First-principles data

According to GGA-PBEsol, zinc blende AlN with Dy on 4.17% of the cation sites (stress-free, one quasi-random Al46Dy2N48 cell) (remark: not checked against measurements) has an energy relative to the wurtzite phase of 50.9 meV per formula unit. At the GGA-PBEsol level, B3-type AlN with Cr at 16.7% cation-site occupancy (stress-free, one quasi-random Al40Cr8N48 cell) (remark: not checked against measurements) shows an energy relative to the wurtzite phase of -1.4 meV per formula unit. At the r²SCAN level, layered hexagonal phase of Ga0.75Sc0.25N with an aluminum cation fraction of 16.7%, constrained to stay flat (stress-free, one quasi-random Ga28Sc12Al8N48 cell) (remark: not checked against measurements) shows an energy relative to the wurtzite phase of 248.1 meV per formula unit. According to GGA-PBEsol, zinc blende AlN with Ga on 8.33% of the cation sites (stress-free, one quasi-random Al44Ga4N48 cell) (remark: not checked against measurements) has an energy relative to the wurtzite phase of 39.6 meV per formula unit. According to DFT-LDA, (Na, Ga) co-doped layered hexagonal ZnO with 25% Na and 25% Ga on the cation sites, layers held flat (stress-free, one quasi-random Zn24Na12Ga12O48 cell) (remark: not checked against measurements) has an energy relative to the wurtzite phase of 43.6 meV per formula unit. According to r²SCAN, rs-Al0.67Sc0.33N with 2.08 cation% Mg and 2.08 cation% Hf (stress-free, one quasi-random Al30Sc16HfMgN48 cell) (remark: the same calculation in r2SCAN+rVV10 missed its lab check) has an energy relative to the wurtzite phase of 136.0 meV per formula unit. At the DFT-LDA level, zinc blende AlN co-doped with 33.3% Zn and 16.7% Ta on the cation sites (stress-free, one quasi-random Al24Zn16Ta8N48 cell) (remark: not checked against measurements) shows an energy relative to the wurtzite phase of 46.1 meV per formula unit. At the GGA-PBEsol level, nitrogen-deficient layered hexagonal GaN (no buckling allowed) with Be at a cation fraction of 18.8% compensated by vacancies at 6.25% of the nitrogen positions (stress-free, one quasi-random Ga39Be9N45 cell) (remark: not checked against measurements) shows an energy relative to the wurtzite phase of 386.6 meV per formula unit.